Task: estimate the LAK on r2SCAN geometries result for a Zn atom (bonded to 4 O; 3.60 Å from the defect) at interstitial H (charge -1; as H on metal; nearest metals Zn at 1.7 Å, Zn at 1.7 Å, Zn at 1.9 Å, Zn at 3.1 Å and Zn at 3.2 Å) in amorphous In-Zn-O with In:Zn = 1:5 (remark: such values missed their lab check; a learned potential made the glass; usually not the lowest form at this charge; the sign means little, as η is near 1).
Answer: ⁶⁷Zn NMR quadrupolar coupling parameter C_Q -16.9 MHz

Task: estimate the r2SCAN on r2SCAN+rVV10 geometries result for an O atom (bonded to Ru, and to Si of the surface; one of 2 alike) of intact adsorbed RuO4 on Si0.5Ge0.5(100) with Si–OH and Ge–H on every dimer, alternating sides along the dimer row (coverage 0.82 per nm²) (remark: one random arrangement of the alloy; at best metastable, as a reacted form is lower; a bond of the surface opens).
Answer: Bader atomic charge q(O) in the electronic ground state -1.15 e and difference between the highest and lowest initial-state O 1s shifts of like atoms 0.15 eV

Task: estimate the HSE06 ΔSCF on r2SCAN+rVV10 geometries result for a Pt atom (bonded to 4 C, and to 2 O of the surface) of intact adsorbed Pt(MeCp)Me3 on amorphous InGaZnO4 surface with OH at an areal density of 6.9 nm⁻² (coverage 0.86 per nm²) (remark: not checked against measurements; one small patch, and a learned potential made the glass; the surface is metastable, as it has a lower form; partly dissociated, with a bond stretched by over 18%; a bond of the surface opens; less sure for a transition metal in a compound).
Answer: core-level Pt 4f7/2 binding-energy shift (relative to Pt bonded to 8 C in gaseous Pt(MeCp)Me3) -0.60 eV

Task: estimate the PBEsol result for Pt_6 cluster on 1L-MoTe2 (lowest form found, unreacted with the surface) (remark: the same calculation in r2SCAN+rVV10 missed its lab check; rests on an intact structure that is metastable against reacting with the surface).
Answer: energy per atom to break the cluster up completely into isolated adatoms on the surface 0.60 eV, dissociation energy for loss of one atom as an isolated adatom 0.75 eV, E/atom above the bulk metal 1.82 eV, E_frag (4 + 2 atoms, fragments adsorbed) 1.40 eV and E_frag (3 + 3 atoms, fragments adsorbed) 1.74 eV

Task: estimate the r2SCAN result for an O atom (bonded to 2 Ga and 1 Zn; 3.45 Å from the defect) at an O vacancy with one H 4.0 Å away (charge -1; as H on metal; the missing O was bonded to 1 Ga and 2 Zn; the metals nearest to the vacant site are Zn at 1.4 Å, Zn at 1.7 Å, Ga at 2.1 Å, Ga at 3.1 Å and Zn at 3.2 Å) in amorphous Ga-Zn oxide (Ga:Zn = 1:2) (remark: not checked against measurements; a learned potential made the glass; metals trap two of the electrons, and in HSE06 such forms are almost never as stable as charge +1; without the cell's charged background, about 0.2 eV higher per unit of positive charge; with the core hole its sign may differ).
Answer: initial-state O 1s core-level shift (CLS) from the mean O binding energy in the defect-free film 0.37 eV and O 1s BE shift (initial state only, same atom, defective minus pristine) 0.05 eV

Task: estimate the HSE06 on r2SCAN geometries result for BAs (F-43m) with Be replacing 1.56% of the B atoms (5.7×10²⁰ cm⁻³) (periodic array of neutral dopants, at the undoped r2SCAN lattice, no spin-orbit coupling) (remark: not checked against measurements).
Answer: doped-to-undoped band velocity ratio at the Fermi surface, corrected for supercell band folding 0.99, spectral weight of the unfolded band at the Fermi surface 94 %, site-projected band weight on Be (Fermi surface) 1.9 % and wavefunction weight of the undoped band on the replaced atom at k_F 0.7 %

Q: What does rev-vdW-DF2 give for the band of the O-H stretch of hydrogen-bonded OH bonded to Hf and Si (one mode per cell) at the reacting site before the step O-HfI3* + NH3 → O-HfI2(NH2)* + HI (earlier: HfI4 binds at O-H and loses I as HI) on α-cristobalite SiO2(101) with 4.9 single silanols per nm² (1.6 nm² cell) (remark: not checked against measurements)?
A: The IR intensity per cell with the field normal to the surface is 2.7 km/mol.

Q: What does a collision-limit estimate on ωB97M(2)//PBE0-D3(BJ) give for the gas-phase reaction CuCp(CNMe) → CuCp + CNMe (CNMe: methyl isocyanide) (remark: not checked against measurements)?
A: The upper-limit estimate of log10(k_∞ / s⁻¹) at T = 200 °C is -9.2, the upper-limit estimate of log10(k_∞ / s⁻¹) at T = 300 °C is -4.5 and the upper-limit estimate of log10(k_∞ / s⁻¹) at T = 400 °C is -1.2.

Q: What does r2SCAN give for As_N at a c-type screw threading dislocation in aluminum nitride (AlN) in P6_3mc (Burgers vector [0001], line along [0001], lowest core structure found, one defect per 10.0 Å of line)?
A: The shortest interatomic distance to As at the core in charge state 0 is 2.47 angstrom, the Löwdin atomic charge of As at the dislocation core (defect charge state 0) is -0.30 e, the distance from the dislocation core center to the most stable site, q = 0 is 1.7 angstrom and the excess Voronoi cell volume in the defect-free core at its preferred segregation site (charge state 0) is 24.5 %.

Q: What does HSE06 give for a vacant oxygen site near the boundary between (11-20)-oriented ZnO and its amorphous Al2O3 overlayer (5.3 Å into the amorphous Al2O3 from interface 1, at a site bonded to 3 Al) (remark: one site in one model; shallow levels aren't counted; includes a wider rearrangement of the stack; a lower structure may be missing)?
A: The charge state stable throughout the band gap of ZnO is 2 e.

Q: What does HISS give for a complex of a H interstitial defect and a C dopant on an O site (H_{i}–C_{O}) in monoclinic gallium oxide (on the O site with 3 Ga neighbours at a mean 1.91 Å, net spin 1 μB at charge 0 and 0 μB at charge -1) (remark: one charge is never the lowest (negative U); such values missed their lab check)?
A: The Franck–Condon relaxation energy in charge state 0 after a vertical transition from charge state -1 is 1.23 eV, the Huang–Rhys S of the final charge state 0 after a vertical transition at the geometry of charge state -1 is 29, the effective mode energy in charge state 0, one-dimensional 0/-1 configuration coordinate is 37 meV, the Franck–Condon relaxation energy in charge state -1 after a vertical transition from charge state 0 is 1.29 eV, the Huang–Rhys S of the final charge state -1 after a vertical transition at the geometry of charge state 0 is 29 and the effective mode energy in charge state -1, one-dimensional 0/-1 configuration coordinate is 39 meV.

Task: estimate the HSE06 result for a Si vacancy near the HfO2/Si(001) interface (1.6 Å into the Si from interface 2, the lower (001) face of Si against HfO2, at a site bonded to 4 Si) (remark: one site in one model; includes a wider rearrangement of the stack; a charge may be bound only by the small cell; this method missed its lab check).
Answer: Fermi energy relative to the Si VBM at which charge states -1 and -2 are equally stable 1.02 eV, distance of the (-1/-2) trap level below E_C of Si 0.11 eV, -1/-2 CTL referenced to the VBM of amorphous HfO2 3.87 eV and CTL (-1/-2) depth below the a-HfO2 CBM 1.69 eV

Task: estimate the PBE0-D3(BJ)//ωB97X-D3(BJ) result for the vapor-phase conversion of WBr5 and SiCl4 into WBr4Cl and SiBrCl3 by exchange of ligands (remark: not checked against measurements; strong spin-orbit coupling is left out).
Answer: Δ‡H at 298 K (doublet PES, referenced to separated reactants) 77.2 kJ/mol

Q: What does r2SCAN on HSE06 geometries give for a complex of an O vacancy defect and a Mg dopant on a Ti site (VO–MgTi) in rutile titanium dioxide in P4_2/mnm (charge -1, spin 1/2, about C1 symmetry, nucleus: Ti with 6 O at 1.91 to 2.03 Å, 3.53 Å from the atom with the most spin, mean of 2 alike) (remark: not checked against measurements)?
A: The quadrupole coupling constant eQV_zz/h for titanium-47 is -13.5 MHz.

Task: estimate the r2SCAN result for a freestanding NW (wire axis ∥ [10-10], D = 0.74 nm) of Ni2Al3 in P-3m1 (22 atoms per repeat, as Al14Ni8, 300 K, current along the wire) (remark: not checked against measurements; partly reconstructed from the ideal cut; a lower structure may have been missed).
Answer: G_ball (ΔE_F = -0.2 eV) 3.35 G₀, G_ball (ΔE_F = -0.1 eV) 1.94 G₀, G_ball (ΔE_F = +0.1 eV) 2.11 G₀ and G_ball (ΔE_F = +0.2 eV) 2.98 G₀

Task: estimate the r2SCAN+rVV10 with PBEsol's Born charges and ε∞ result for Ti-site co-substituted CaTiO3 perovskite (1 Ga + 1 Ta, 8-f.u. cell) (lowest arrangement found, stress-free, space group P1, pseudocubic axes a ≤ b ≤ c, single domain at 0 K and fixed strain) (remark: this method missed its lab check; functionals disagree over twofold along one direction; the cell is polar, so this may be a frozen ferroelectric's response; r2SCAN+rVV10 overestimates undoped CaTiO3's permittivity).
Answer: smallest eigenvalue of the static dielectric tensor 88.5, middle eigenvalue of ε_static 112 and static dielectric constant ε_s (largest principal component) 359

Task: estimate the ωB97M-V//ωB97X-D3(BJ) result for the gas-phase oxidative addition Ru(Me-amd)2(CO) + SiH4 → RuH(Me-amd)2(SiH3)(CO) (Me-amd: N,N'-dimethylacetamidinate) (remark: this method missed its lab check on transition metals' reaction enthalpies; a species has a lower, rearranged form; the bond is only partly broken in the product).
Answer: reaction free energy ΔG at 200 °C and 1 bar -27.0 kJ/mol, reaction free energy ΔG at 300 °C and 1 bar -11.7 kJ/mol and reaction free energy ΔG at 400 °C and 1 bar 3.4 kJ/mol

Task: estimate the harmonic transition-state theory on optB88-vdW//rev-vdW-DF2 result for dissociation of adsorbed SiH3CH3 into SiH2CH3* and H* on Si-terminated Mo3Si(110) bearing 7.4 CH3 per nm² (1.35 nm² cell) (remark: the same calculation in rev-vdW-DF2 missed its lab check on clean surfaces' barriers; the layer has a lower arrangement that the search missed; the layer rearranges into a higher form than its reference, and a lower one may exist; any barrier to entering the layer is left out).
Answer: log10 of the reactive sticking coefficient at 300 °C, neglecting site blocking by the layer -5.3

Q: What does RPBE give for a complex of a Nb vacancy defect and an O interstitial defect (Vac_{Nb}–O_{i}) in niobium trialuminide (Al3Nb) in I4/mmm (D022 structure) (remark: not checked against measurements)?
A: The ΔE_f relative to the most stable O site (Al-rich limit set by E_f = 0 for a native defect) is 0.00 eV, the ΔE_f relative to the most stable O site (Nb-rich limit set by E_f = 0 for a native defect) is 1.01 eV and the E_f − E_f,min for O sites at mid-range chemical potentials is 0.00 eV.

Q: What does ωB97M-V/C-PCM//B3LYP-D4 give for the NH3-aided breaking of the Si-Si bond by H2O under aqueous conditions in silicon modeled as the cluster SiH2(OH)-SiH3 (3 further explicit waters, etchant at 1 mol/L, associative path) (remark: this method missed its lab check)?
A: The Gibbs energy of activation at 25 °C taken as the largest increase from the reactants or any preceding minimum is 52.6 kJ/mol and the per-bond log10 TST rate (rate in s⁻¹) for 1 M etchant at T = 25 °C is 3.6.

Q: What does RPBE at r2SCAN's lattice give for a complex of a Si dopant on a Ge site and an As dopant on a Ge site (SiGe–AsGe) in tetragonal germanium dioxide (charge -1, C2v symmetry, local vibrational mode: the only one, in a phonon gap) (remark: its lab check passed, but had no case like this; may lie within the host's longitudinal optical band)?
A: The mode frequency (harmonic) is 482 cm⁻¹.

Q: What does r2SCAN with HSE06 band edges + a polaron self-interaction correction give for a K dopant on a Hf site (KHf) in hafnon (hafnium silicate) (remark: the host's gap may be too narrow; the carriers probably lie mostly on the host's atoms)?
A: The ε(2-/3-) − E_v is 1.95 eV and the E_c − ε(2-/3-) is 5.30 eV.

Q: What does r2SCAN+rVV10 give for SiHCl3 on hydroxylated hexagonal La2O3(0001) at 10.0 OH nm⁻² (coverage 0.83 per nm², intact) (remark: one of several forms of this termination; the surface is metastable, as it has a lower form; at best metastable, as a reacted form is lower in r2SCAN+rVV10)?
A: The E_def(surface) is 1.71 eV, the ΔE_def of the adsorbate is 3.29 eV, the interaction energy of the deformed adsorbate and surface is -7.19 eV, the dispersion component of the adsorption energy from the nonlocal correlation functional is -0.45 eV, the ZPE change on adsorption is 0.05 eV and the harmonic wavenumber of the highest-frequency adsorbate mode is 2012 cm⁻¹.

Task: estimate the LAK on r2SCAN geometries result for a Zn atom (bonded to 4 O; 3.36 Å from the defect) at interstitial H (charge -1; as a hydroxyl; nearest metals Zn at 2.3 Å, Ga at 2.5 Å, Ga at 3.1 Å, Zn at 3.4 Å and Ga at 3.4 Å) in amorphous Ga-Zn-O with Ga:Zn = 2:1 (remark: such values missed their lab check; a learned potential made the glass; metals trap two of the electrons).
Answer: ⁶⁷Zn NMR quadrupolar coupling parameter C_Q -23.9 MHz

Task: estimate the HISS result for a complex of a N vacancy defect and a Hf dopant on a Si site (VN–HfSi) in beta-silicon nitride (on the N site with 3 Si neighbours at a mean 1.74 Å, net spin 1 μB at charge -2 and 0 μB at charge -3) (remark: such barriers missed their lab check, and real ones can be far lower).
Answer: classical thermal barrier for electron capture from the 1D configuration-coordinate model, starting charge state -2 0.05 eV and Marcus electron-capture barrier, q = -2 0.09 eV

Q: What does rev-vdW-DF2 give for the band of the S-H stretch of SH bonded to three Mo (one mode per cell) at the reacting site after the step H2S → SH* + H* (H2S dissociates at a bond to H) on Mo(110), with half a layer of O in threefold hollows (2×1) (1.1 nm² cell) (remark: the product may have lower forms)?
A: The ⟨d⟩ of the stretching bonds is 1.376 angstrom.

Task: estimate the optB88-vdW//rev-vdW-DF2 result for *RhCl3 → *RhCl2 + *Cl on Rh(111) predosed with oxygen to 9.9 atoms nm⁻² (1.01 nm² cell) (remark: the same calculation in rev-vdW-DF2 missed its lab check on clean surfaces' barriers; the layer rearranges into a higher form than its reference, and a lower one may exist; the search may have missed a lower arrangement of the layer).
Answer: energy barrier for the surface reaction from the adsorbed initial state 0.68 eV, transition-state energy relative to the separately adsorbed products 0.31 eV and transition-state energy relative to the gas-phase reactant -1.80 eV

Q: What does r2SCAN-D4//ωB97X-D3(BJ) give for the gas-phase protolysis MnCp2 + CH3OH → Mn(CH3O)Cp + CpH (remark: the same calculation in ωB97M-V missed its lab check on transition metals' reaction enthalpies; a ground state's spin is unsure)?
A: The ΔH_r(T = 298 K) is 35.6 kJ/mol.

Task: estimate the TASK result for an H-decorated V_Si near the Si4O5N2/Si(001) interface (3.4 Å into the Si from interface 1) (remark: one site in one model; one charge is only metastable; the same calculation in HSE06 missed its lab check).
Answer: Fermi energy relative to the Si VBM at which charge states +1 and 0 are equally stable -0.16 eV and Fermi energy relative to the Si VBM at which charge states -1 and -2 are equally stable 1.20 eV

Task: estimate the r2SCAN result for complex of one oxygen vacancy and 2 hydrogen atoms near the a-Al2O3/a-SiO2 interface (2.6 Å into the amorphous Al2O3 from interface 1) (remark: one site in one model; a nearby site is lower; a lower state of another sort isn't counted; a lower structure may be missing; the passivant doesn't stay bonded at the defect; an unsure charge correction; not checked against measurements).
Answer: energy released on binding 2 free H atoms, for E_F = E_VBM of amorphous Al2O3 7.49 eV

Task: estimate the B3LYP-D4/C-PCM result for the 1st TS for Al-N cleavage with HF2⁻(aq) as the etching species and the Al(NH2)2(NH3)-NHAl(NH2)2(NH3) cluster standing in for AlN (3 further explicit waters, etchant at 1 mol/L, a path on which the metal first binds the new group; at this point: Al-F forms).
Answer: length of the Al–N bond to the leaving group 1.976 angstrom, imaginary-mode frequency ν_i (magnitude) 116 cm⁻¹, Al···F distance for the bond being formed 2.640 angstrom and angle θ between the incipient bond and the bond to the leaving group (LG) 91 degrees

Q: What does LAK on r2SCAN geometries give for an O atom (bonded to 1 Ga and 2 Zn; 3.44 Å from the defect) at an O vacancy (charge 0; the missing O was bonded to 4 Zn; nearest metals Zn at 1.3 Å, Zn at 1.7 Å, Zn at 1.8 Å, Zn at 2.9 Å and Zn at 3.5 Å) in amorphous Ga-Zn oxide (Ga:Zn = 1:5) (remark: such values missed their lab check; a learned potential made the glass)?
A: The ¹⁷O quadrupole coupling constant (C_Q) is 4.59 MHz.